DFT results

[TASK] O vacancy with 2 added H atoms near the monoclinic HfO2(001)/amorphous SiO2 interface, 2.5 Å from interface 1, on the monoclinic HfO2 side (remark: one site in one model; a metastable level in HSE06; the passivant doesn't stay bonded at the defect; its depth differs with its charge; the same calculation in HSE06 missed its lab check): thermodynamic transition level ε(+4/+3) referenced to the valence band maximum of monoclinic HfO2 = 2.53 eV, thermodynamic transition level ε(+3/+2) referenced to the valence band maximum of monoclinic HfO2 = 0.60 eV